HSE06+SOC predicts that hole-type charge carriers in 413 MAX phase AlTi₄N₃ has a Seebeck coefficient at 600 K (doping 1e+18 per cm³) of -15 μV/K, a Seebeck coefficient at 600 K (doping 1e+19 per cm³) of -15 μV/K, a Seebeck coefficient at 600 K (doping 1e+20 per cm³) of -13 μV/K and a Seebeck coefficient at 600 K (doping 1e+21 per cm³) of 1 μV/K.

HSE06+SOC gives electrons in the conduction band of MgGa₂Te₄ (space group I4̄, No. 82) a Seebeck coefficient at 600 K (doping 1e+18 per cm³) of -570 μV/K, a Seebeck coefficient at 600 K (doping 1e+19 per cm³) of -376 μV/K, a Seebeck coefficient at 600 K (doping 1e+20 per cm³) of -206 μV/K and a Seebeck coefficient at 600 K (doping 1e+21 per cm³) of -95 μV/K.

HSE06+SOC gives electrons in the conduction band of ordered Hg₀.₂₅Cd₀.₇₅S (space group P4̄3m, No. 215) a Seebeck coefficient at 600 K (doping 1e+18 per cm³) of -341 μV/K, a Seebeck coefficient at 600 K (doping 1e+19 per cm³) of -160 μV/K and a Seebeck coefficient at 600 K (doping 1e+20 per cm³) of -50 μV/K.

r²SCAN+SOC predicts that hole-type charge carriers in Ba₃YInS₆ (space group R3̄c, No. 167) has a Seebeck coefficient at 600 K (doping 1e+18 per cm³) of 760 μV/K, a Seebeck coefficient at 600 K (doping 1e+19 per cm³) of 562 μV/K, a Seebeck coefficient at 600 K (doping 1e+20 per cm³) of 365 μV/K and a Seebeck coefficient at 600 K (doping 1e+21 per cm³) of 174 μV/K.

HSE06+SOC predicts that holes in Ag2MgSiTe4 (space group I-42m) has a Seebeck coefficient at 600 K (doping 1e+18 per cm³) of 550 μV/K, a Seebeck coefficient at 600 K (doping 1e+19 per cm³) of 358 μV/K, a Seebeck coefficient at 600 K (doping 1e+20 per cm³) of 195 μV/K and a Seebeck coefficient at 600 K (doping 1e+21 per cm³) of 90 μV/K.

r²SCAN+SOC predicts that electrons in Bi3ScO6 (space group R-3) has a Seebeck coefficient at 600 K (doping 1e+18 per cm³) of -683 μV/K, a Seebeck coefficient at 600 K (doping 1e+19 per cm³) of -485 μV/K, a Seebeck coefficient at 600 K (doping 1e+20 per cm³) of -289 μV/K and a Seebeck coefficient at 600 K (doping 1e+21 per cm³) of -111 μV/K.

HSE06+SOC gives holes in Mg2ScNbO6 (space group R3) a Seebeck coefficient at 600 K (doping 1e+18 per cm³) of 790 μV/K, a Seebeck coefficient at 600 K (doping 1e+19 per cm³) of 592 μV/K, a Seebeck coefficient at 600 K (doping 1e+20 per cm³) of 395 μV/K and a Seebeck coefficient at 600 K (doping 1e+21 per cm³) of 212 μV/K.

HSE06+SOC predicts that electrons in the conduction band of LaSb₃O₉ (space group Cmcm, No. 63) has a Seebeck coefficient at 600 K (doping 1e+18 per cm³) of -454 μV/K, a Seebeck coefficient at 600 K (doping 1e+19 per cm³) of -260 μV/K and a Seebeck coefficient at 600 K (doping 1e+20 per cm³) of -99 μV/K.

HSE06+SOC gives hole-type charge carriers in C₃H₁₁AlOSi (space group C2/c, No. 15) (remark: The holes are so heavy that they may hop rather than move in bands, which the calculation assumes) a Seebeck coefficient at 600 K (doping 1e+18 per cm³) of 760 μV/K, a Seebeck coefficient at 600 K (doping 1e+19 per cm³) of 562 μV/K, a Seebeck coefficient at 600 K (doping 1e+20 per cm³) of 363 μV/K and a Seebeck coefficient at 600 K (doping 1e+21 per cm³) of 161 μV/K.

HSE06+SOC gives hole-type charge carriers in SrGa₄O₇ (space group C2/c, No. 15) a Seebeck coefficient at 600 K (doping 1e+18 per cm³) of 723 μV/K, a Seebeck coefficient at 600 K (doping 1e+19 per cm³) of 524 μV/K, a Seebeck coefficient at 600 K (doping 1e+20 per cm³) of 324 μV/K and a Seebeck coefficient at 600 K (doping 1e+21 per cm³) of 114 μV/K.

HSE06+SOC gives electrons in the conduction band of InSbTe₂ (space group R3m, No. 160) a Seebeck coefficient at 600 K (doping 1e+18 per cm³) of 7 μV/K, a Seebeck coefficient at 600 K (doping 1e+19 per cm³) of -7 μV/K, a Seebeck coefficient at 600 K (doping 1e+20 per cm³) of -95 μV/K and a Seebeck coefficient at 600 K (doping 1e+21 per cm³) of -76 μV/K.

r²SCAN+SOC predicts that electrons in the conduction band of skutterudite RhAs₃ (remark: The undoped crystal's own electrons and holes change the coefficient by 10 μV/K or more up to 10²⁰ per cm³ at 300 K, up to 10²⁰ at 600 K and up to 10²⁰ at 900 K, and the second set's often at heavier doping and lower temperature too. Those values, of which some even have their sign reversed, hang on the gap, and on giving electrons and holes the same relaxation time. r2SCAN can close a real gap. HSE06 gives these bands a gap of 0.04 eV) has a Seebeck coefficient at 600 K (doping 1e+18 per cm³) of 28 μV/K, a Seebeck coefficient at 600 K (doping 1e+19 per cm³) of -2 μV/K, a Seebeck coefficient at 600 K (doping 1e+20 per cm³) of -190 μV/K and a Seebeck coefficient at 600 K (doping 1e+21 per cm³) of -126 μV/K.

r²SCAN+SOC gives electrons in K3Ag3As2 (space group R-3m) a Seebeck coefficient at 600 K (doping 1e+18 per cm³) of -501 μV/K, a Seebeck coefficient at 600 K (doping 1e+19 per cm³) of -308 μV/K, a Seebeck coefficient at 600 K (doping 1e+20 per cm³) of -159 μV/K and a Seebeck coefficient at 600 K (doping 1e+21 per cm³) of -73 μV/K.

r²SCAN+SOC predicts that electrons in the conduction band of Cu₂MgSiSe₂S₂ (space group C2, No. 5) has a Seebeck coefficient at 600 K (doping 1e+18 per cm³) of -394 μV/K, a Seebeck coefficient at 600 K (doping 1e+19 per cm³) of -206 μV/K and a Seebeck coefficient at 600 K (doping 1e+20 per cm³) of -81 μV/K.

r²SCAN+SOC predicts that holes in Ba2CaSnSe4 (space group P2/m) has a Seebeck coefficient at 600 K (doping 1e+18 per cm³) of 680 μV/K, a Seebeck coefficient at 600 K (doping 1e+19 per cm³) of 482 μV/K, a Seebeck coefficient at 600 K (doping 1e+20 per cm³) of 293 μV/K and a Seebeck coefficient at 600 K (doping 1e+21 per cm³) of 129 μV/K.

r²SCAN+SOC predicts that holes in SrZr(BO3)2 (space group R-3) has a Seebeck coefficient at 600 K (doping 1e+18 per cm³) of 790 μV/K, a Seebeck coefficient at 600 K (doping 1e+19 per cm³) of 592 μV/K, a Seebeck coefficient at 600 K (doping 1e+20 per cm³) of 394 μV/K and a Seebeck coefficient at 600 K (doping 1e+21 per cm³) of 201 μV/K.

r²SCAN+SOC predicts that hole-type charge carriers in InF₃ (space group R3̄c, No. 167) (remark: The holes are so heavy that they may hop rather than move in bands, which the calculation assumes) has a Seebeck coefficient at 600 K (doping 1e+18 per cm³) of 899 μV/K, a Seebeck coefficient at 600 K (doping 1e+19 per cm³) of 700 μV/K, a Seebeck coefficient at 600 K (doping 1e+20 per cm³) of 502 μV/K and a Seebeck coefficient at 600 K (doping 1e+21 per cm³) of 306 μV/K.

HSE06 hybrid DFT gives electrons in the conduction band of beta′-As₂Te₃ (space group P2₁/m, No. 11) a Seebeck coefficient at 600 K (doping 1e+18 per cm³) of -529 μV/K, a Seebeck coefficient at 600 K (doping 1e+19 per cm³) of -349 μV/K, a Seebeck coefficient at 600 K (doping 1e+20 per cm³) of -188 μV/K and a Seebeck coefficient at 600 K (doping 1e+21 per cm³) of -68 μV/K.

HSE06+SOC gives electrons in the conduction band of NaAlP₂S₆ (space group Fdd2, No. 43) a Seebeck coefficient at 600 K (doping 1e+18 per cm³) of -607 μV/K, a Seebeck coefficient at 600 K (doping 1e+19 per cm³) of -409 μV/K, a Seebeck coefficient at 600 K (doping 1e+20 per cm³) of -216 μV/K and a Seebeck coefficient at 600 K (doping 1e+21 per cm³) of -58 μV/K.

r²SCAN+SOC gives hole-type charge carriers in AgCd₂InS₄ (space group I4̄2m, No. 121) (remark: The undoped crystal's own electrons and holes change the coefficient by 10 μV/K or more up to 10¹⁸ per cm³ at 900 K, and the second set's often at heavier doping and lower temperature too. Those values hang on the gap, and on giving electrons and holes the same relaxation time. r2SCAN usually makes a gap too narrow. HSE06 gives these bands a gap of 1.77 eV) a Seebeck coefficient at 600 K (doping 1e+18 per cm³) of 679 μV/K, a Seebeck coefficient at 600 K (doping 1e+19 per cm³) of 481 μV/K, a Seebeck coefficient at 600 K (doping 1e+20 per cm³) of 293 μV/K and a Seebeck coefficient at 600 K (doping 1e+21 per cm³) of 136 μV/K.

r²SCAN+SOC predicts that electrons in the conduction band of ordered In₀.₂₅Ga₀.₇₅N (space group P3m1, No. 156) has a Seebeck coefficient at 600 K (doping 1e+18 per cm³) of -337 μV/K, a Seebeck coefficient at 600 K (doping 1e+19 per cm³) of -157 μV/K and a Seebeck coefficient at 600 K (doping 1e+20 per cm³) of -50 μV/K.

HSE06+SOC gives holes in Be2(BO3)F (space group R-3c) a Seebeck coefficient at 600 K (doping 1e+18 per cm³) of 760 μV/K, a Seebeck coefficient at 600 K (doping 1e+19 per cm³) of 562 μV/K, a Seebeck coefficient at 600 K (doping 1e+20 per cm³) of 366 μV/K and a Seebeck coefficient at 600 K (doping 1e+21 per cm³) of 185 μV/K.

r²SCAN+SOC gives hole-type charge carriers in CuNbO₃ (space group C2/m, No. 12) (remark: The undoped crystal's own electrons and holes change the coefficient by 10 μV/K or more up to 10¹⁹ per cm³ at 900 K, and the second set's often at heavier doping and lower temperature too. Those values, of which some even have their sign reversed, hang on the gap, and on giving electrons and holes the same relaxation time. r2SCAN usually makes a gap too narrow. HSE06 gives these bands a gap of 2.19 eV; The holes are so heavy that they may hop rather than move in bands, which the calculation assumes) a Seebeck coefficient at 600 K (doping 1e+18 per cm³) of 838 μV/K, a Seebeck coefficient at 600 K (doping 1e+19 per cm³) of 642 μV/K, a Seebeck coefficient at 600 K (doping 1e+20 per cm³) of 444 μV/K and a Seebeck coefficient at 600 K (doping 1e+21 per cm³) of 243 μV/K.

HSE06+SOC predicts that hole-type charge carriers in orthorhombic As has a Seebeck coefficient at 600 K (doping 1e+18 per cm³) of 44 μV/K, a Seebeck coefficient at 600 K (doping 1e+19 per cm³) of 259 μV/K and a Seebeck coefficient at 600 K (doping 1e+20 per cm³) of 120 μV/K.

r²SCAN+SOC gives hole-type charge carriers in CsAl(SO₄)₂ (space group P3̄m1, No. 164) a Seebeck coefficient at 600 K (doping 1e+18 per cm³) of 843 μV/K, a Seebeck coefficient at 600 K (doping 1e+19 per cm³) of 645 μV/K, a Seebeck coefficient at 600 K (doping 1e+20 per cm³) of 446 μV/K and a Seebeck coefficient at 600 K (doping 1e+21 per cm³) of 247 μV/K.

r²SCAN+SOC gives hole-type charge carriers in MgGaAlTe₃Se (space group P1, No. 1) a Seebeck coefficient at 600 K (doping 1e+18 per cm³) of 647 μV/K, a Seebeck coefficient at 600 K (doping 1e+19 per cm³) of 450 μV/K, a Seebeck coefficient at 600 K (doping 1e+20 per cm³) of 266 μV/K and a Seebeck coefficient at 600 K (doping 1e+21 per cm³) of 121 μV/K.

HSE06+SOC gives hole-type charge carriers in CaGeO₃ perovskite (space group Pnma, No. 62) a Seebeck coefficient at 600 K (doping 1e+18 per cm³) of 778 μV/K, a Seebeck coefficient at 600 K (doping 1e+19 per cm³) of 580 μV/K, a Seebeck coefficient at 600 K (doping 1e+20 per cm³) of 384 μV/K and a Seebeck coefficient at 600 K (doping 1e+21 per cm³) of 200 μV/K.

HSE06+SOC gives electrons in the conduction band of SrWON₂ (space group P1, No. 1) a Seebeck coefficient at 600 K (doping 1e+18 per cm³) of -609 μV/K, a Seebeck coefficient at 600 K (doping 1e+19 per cm³) of -412 μV/K, a Seebeck coefficient at 600 K (doping 1e+20 per cm³) of -220 μV/K and a Seebeck coefficient at 600 K (doping 1e+21 per cm³) of -54 μV/K.

r²SCAN+SOC gives hole-type charge carriers in GeAsSe (space group Pnna, No. 52) a Seebeck coefficient at 600 K (doping 1e+18 per cm³) of 747 μV/K, a Seebeck coefficient at 600 K (doping 1e+19 per cm³) of 548 μV/K, a Seebeck coefficient at 600 K (doping 1e+20 per cm³) of 350 μV/K and a Seebeck coefficient at 600 K (doping 1e+21 per cm³) of 153 μV/K.

r²SCAN+SOC gives electrons in the conduction band of Li₂MgSiO₄ (space group P2₁/c, No. 14) a Seebeck coefficient at 600 K (doping 1e+18 per cm³) of -497 μV/K, a Seebeck coefficient at 600 K (doping 1e+19 per cm³) of -302 μV/K and a Seebeck coefficient at 600 K (doping 1e+20 per cm³) of -127 μV/K.

HSE06+SOC predicts that electrons in the conduction band of rh-In₂O₃ has a Seebeck coefficient at 600 K (doping 1e+18 per cm³) of -382 μV/K, a Seebeck coefficient at 600 K (doping 1e+19 per cm³) of -194 μV/K and a Seebeck coefficient at 600 K (doping 1e+20 per cm³) of -60 μV/K.

r²SCAN+SOC predicts that hole-type charge carriers in 3R-CuInO₂ (remark: The undoped crystal's own electrons and holes change the coefficient by 10 μV/K or more up to 10¹⁹ per cm³ at 600 K and up to 10²⁰ at 900 K, and the second set's often at heavier doping and lower temperature too. Those values, of which some even have their sign reversed, hang on the gap, and on giving electrons and holes the same relaxation time. r2SCAN usually makes a gap too narrow. HSE06 gives these bands a gap of 1.68 eV) has a Seebeck coefficient at 600 K (doping 1e+18 per cm³) of 281 μV/K, a Seebeck coefficient at 600 K (doping 1e+19 per cm³) of 644 μV/K, a Seebeck coefficient at 600 K (doping 1e+20 per cm³) of 457 μV/K and a Seebeck coefficient at 600 K (doping 1e+21 per cm³) of 258 μV/K.